| Crystal | System | Method | Remark | Result |
|---|---|---|---|---|
| NMe3 adsorbed on hydroxylated α-Al2O3(0001), with 15.3 bridging OH per nm² | adsorbed as the whole molecule, 0.73 per square nanometre | r2SCAN+rVV10 | - | net Bader charge of the adsorbate 0.04 e; vacuum energy level shift on adsorption -0.24 eV |
| dissociative electron attachment to gas-phase C₂H₅ yielding CH₃CH⁻ + H | parent molecule: ethyl radical | CCSD(T)//ωB97X-D3(BJ) | not checked against measurements | thermodynamic threshold energy at 0 K 4.22 eV |